DFT results

1. copper aluminum telluride (R3m), +4.5% uniaxial deformation along [1-100]: rev-vdW-DF2 softest optical mode frequency at q = 0 (negative if unstable) 46.58 cm^-1
2. B2NP (Pmn21): GFN1-xTB (tight binding) softest optical mode frequency at q = 0 (negative if unstable) 208.7 cm^-1
3. Nb2ZnC (P63/mmc), +1% biaxial strain in the (10-10) plane: GGA-PBEsol softest optical mode frequency at q = 0 (negative if unstable) 66.49 cm^-1
4. AgNCO (Cmcm), +1% biaxial strain in the (100) plane: HSE06+D3 (remark: doubtful: it relaxed to a cell whose proportions differ from the given one's by over 8%) softest optical mode frequency at q = 0 (negative if unstable) 14.61 cm^-1